First-principles data

| formula | symmetry | case | theory | result |
|---|---|---|---|---|
| Si<sub>4</sub>W<sub>3</sub> | I4/mmm | shear strain of +2.25% between the [110] and [001] directions | LDA | mean density of states in a window of roughly ±0.2 eV centred on E<sub>F</sub> 0.172 states/eV per atom |
| ZrVW4 | F-43m | on the lattice of ZrNbW4 | HISS | mean density of states in a window of roughly ±0.2 eV centred on E<sub>F</sub> 0.396 states/eV per atom |
| C<sub>4</sub>Ti<sub>3</sub>Zr<sub>3</sub> | C2 | at the lattice parameters of Zr<sub>3</sub>Mo<sub>3</sub>C<sub>4</sub> | PBEsol | mean density of states in a window of roughly ±0.2 eV centred on E<sub>F</sub> 0.603 states/eV per atom |
| Mo<sub>3</sub>Rh | P6<sub>3</sub>/mmc | - | AM05 | mean density of states in a window of roughly ±0.2 eV centred on E<sub>F</sub> 1.180 states/eV per atom |
| CN<sub>2</sub>Ta<sub>6</sub> | P312 | - | r2SCAN+SOC | mean density of states in a window of roughly ±0.2 eV centred on E<sub>F</sub> 0.290 states/eV per atom |
| O<sub>4</sub>ScW | Cmmm | at the lattice parameters of DyWO<sub>4</sub> | PBEsol+SOC | mean density of states in a window of roughly ±0.2 eV centred on E<sub>F</sub> 0.645 states/eV per atom |
| CaCrF<sub>6</sub> | R-3 | - | MS-B86bl | mean density of states in a window of roughly ±0.2 eV centred on E<sub>F</sub> 0.941 states/eV per atom; spin polarization ratio near the Fermi energy 100 %; largest on-site spin moment 1.967 Bohr magnetons |
| Au4AgSn3 | Pmm2 | -1% uniaxial strain along [001] | r²SCAN | mean density of states in a window of roughly ±0.2 eV centred on E<sub>F</sub> 0.365 states/eV per atom; strain energy 0.120 meV atom⁻¹; uniaxial stress (tension positive) -0.202 GPa |